{"formula": "Ti2SnH3", "sg": "I4/mmm", "xc": "r2SCAN", "magnetic moment [Bohr magnetons per atom]": 0.00}
{"formula": "W2O5Cl2", "sg": "Fmm2, no. 42", "xc": "r2SCAN+D4", "magnetic moment [Bohr magnetons per atom]": 0.00}
{"formula": "MgIn2Se4", "sg": "I-4, no. 82", "xc": "r2SCAN", "magnetic moment [Bohr magnetons per atom]": 0.00}
{"formula": "Pd6AuBi", "sg": "P4/mmm, no. 123", "xc": "r2SCAN+rVV10", "magnetic moment [Bohr magnetons per atom]": 0.00}
{"formula": "trigonal BaSi2", "xc": "PBE", "magnetic moment [Bohr magnetons per atom]": 0.00}
{"formula": "Co3B", "sg": "Pnma, no. 62", "xc": "r2SCAN", "magnetic moment [Bohr magnetons per atom]": 1.06, "experimental value": "saturation moment per atom = 0.833 μB (Fe3C type)"}
{"formula": "Cu5Zn6S9", "sg": "P3m1, no. 156", "xc": "r2SCAN", "magnetic moment [Bohr magnetons per atom]": 0.00}
{"formula": "CsCu2Si", "sg": "P63/mmc", "xc": "r2SCAN+rVV10", "magnetic moment [Bohr magnetons per atom]": 0.00}
{"formula": "DyPtSn", "sg": "P-62m", "xc": "r2SCAN", "remark": "4f moments left out", "magnetic moment [Bohr magnetons per atom]": 0.00}
{"formula": "CeNiGe", "sg": "I4_1md, no. 109", "xc": "r2SCAN", "magnetic moment [Bohr magnetons per atom]": 0.27}
{"formula": "CuAlSiSe4", "sg": "I-4, no. 82", "xc": "HSE06+D3", "magnetic moment [Bohr magnetons per atom]": 0.00}
{"formula": "Ba3Al2Si2", "sg": "Immm", "xc": "PBEsol", "magnetic moment [Bohr magnetons per atom]": 0.00}
{"formula": "TlAsO3", "sg": "Pbcm, no. 57", "xc": "r2SCAN+rVV10", "magnetic moment [Bohr magnetons per atom]": 0.00}
{"formula": "Pt2Pb", "sg": "I4/mmm, no. 139", "xc": "r2SCAN+rVV10", "magnetic moment [Bohr magnetons per atom]": 0.00}
{"formula": "BaIrAl", "sg": "P4/nmm", "xc": "r2SCAN+rVV10", "magnetic moment [Bohr magnetons per atom]": 0.00}
{"formula": "K2ZrTeO6", "sg": "Fm-3m", "xc": "r2SCAN", "magnetic moment [Bohr magnetons per atom]": 0.00}
{"formula": "La3Cu2Si4", "sg": "P-62m, no. 189", "xc": "r2SCAN", "magnetic moment [Bohr magnetons per atom]": 0.10}
{"formula": "BSe", "sg": "R-3m, no. 166", "xc": "r2SCAN+D4", "magnetic moment [Bohr magnetons per atom]": 0.00}
{"formula": "ordered LaI1.5Br1.5", "sg": "P-6, no. 174", "xc": "r2SCAN+rVV10", "magnetic moment [Bohr magnetons per atom]": 0.00}
{"formula": "cubic perovskite CsCaCl3", "xc": "r2SCAN", "magnetic moment [Bohr magnetons per atom]": 0.00}
{"formula": "Tm2BCN", "sg": "I4mm, no. 107", "xc": "r2SCAN", "remark": "4f moments left out", "magnetic moment [Bohr magnetons per atom]": 0.00}
{"formula": "CuCr2O7", "sg": "C2/c, no. 15", "xc": "r2SCAN+U", "remark": "the magnetic order is undecided", "magnetic moment [Bohr magnetons per atom]": 0.00}
{"formula": "Th2As2N", "sg": "Cmcm, no. 63", "xc": "r2SCAN", "magnetic moment [Bohr magnetons per atom]": 0.00}
{"formula": "BaLa2O4", "sg": "Fd-3m, no. 227", "xc": "r2SCAN", "magnetic moment [Bohr magnetons per atom]": 0.00}
{"formula": "LuYO2Br2", "sg": "Pmma, no. 51", "xc": "r2SCAN", "magnetic moment [Bohr magnetons per atom]": 0.00}
{"formula": "ErPdGa2", "sg": "Cmcm, no. 63", "xc": "r2SCAN", "remark": "4f moments left out", "magnetic moment [Bohr magnetons per atom]": 0.00}
{"formula": "Li3RhF6", "sg": "R3", "xc": "r2SCAN", "magnetic moment [Bohr magnetons per atom]": 0.00}
{"formula": "NdMg2Ru", "sg": "Cmcm, no. 63", "xc": "r2SCAN", "remark": "4f moments left out", "magnetic moment [Bohr magnetons per atom]": 0.00}
{"formula": "Na2HfI6", "sg": "R-3, no. 148", "xc": "r2SCAN+rVV10", "magnetic moment [Bohr magnetons per atom]": 0.00}
{"formula": "BaCdZnF6", "sg": "Cmcm, no. 63", "xc": "r2SCAN", "magnetic moment [Bohr magnetons per atom]": 0.00}
{"formula": "ThOS", "sg": "P4/nmm, no. 129", "xc": "r2SCAN+rVV10", "magnetic moment [Bohr magnetons per atom]": 0.00}
{"formula": "Cs2Ba2Mg3(CO3)6", "sg": "R-3, no. 148", "xc": "HSE06+D3", "magnetic moment [Bohr magnetons per atom]": 0.00}